Compound, System, Functional, Remark, Result
amorphous SiO2 structure of typical density obtained via bond-switching moves, "reaction Si-O + HBr → Si-Br + H-O of one molecule with one Si-O bond, representative scissile bond of 1.6 Å, attacked Si center 4-fold coordinated by O, departing O 2-fold by Si with a bond angle of 147°", r2SCAN+rVV10, "barely checked against measurements; the glass is a bond-switching model; probably about 0.2 eV too low, to judge by coupled cluster on molecules; the highest of 3 saddles; the attacked bond doesn't fully break; a higher saddle may lie on the way", energy of the transition state with respect to the separated reactants (free molecule and glass) 1.96 eV; reaction barrier measured from the molecule's most stable state beside the bond 1.94 eV
amorphous GeO2, "reaction Ge-O + NH3 → Ge-NH2 + H-O of one molecule with one Ge-O bond, at one 1.76 Å bond picked as typical, with the attacked Ge bonded to O at 1.76, O at 1.76, O at 1.76 and O at 1.77 Å, and the leaving O to 2 Ge at an angle of 126° to the bond", rev-vdW-DF2 on r2SCAN+rVV10 geometries, "barely checked against measurements; a learned potential made the glass; probably about 0.2 eV too low, to judge by coupled cluster on molecules; the highest of 2 saddles; includes a lasting rearrangement of the glass; a higher saddle may lie on the way", energy of the transition state with respect to the separated reactants (free molecule and glass) 0.72 eV
methylated silica glass (SiCOH) with three Si atoms per methyl group (simulation cell Si30C10O55H30), "reaction Si-O + CH3OH → Si-OCH3 + H-O of one molecule with one Si-O bond, one scissile bond of 1.62 Å selected for a low-lying transition state, with 4 O around the target Si and 2 Si around the leaving O, whose other bond is at 122° to it", rev-vdW-DF2 on r2SCAN+rVV10 geometries, "barely checked against measurements; the glass is a bond-switching model; probably about 0.2 eV too low, to judge by coupled cluster on molecules; a higher saddle may lie on the way", energy of the transition state with respect to the separated reactants (free molecule and glass) 0.54 eV; reaction barrier measured from the molecule's most stable state beside the bond 1.12 eV
clean Mo(110), "reaction RuCp2 → Ru(C5H5)* + C5H5* (dissociative adsorption), lateral cell area of 1.12 nm²", rev-vdW-DF2//r2SCAN+rVV10, r2SCAN+rVV10 missed its lab check on barriers; a higher saddle may lie on the way; a lower path may exist; the saddle covers only a later part of the step, transition state energy with respect to the isolated reactants -2.12 eV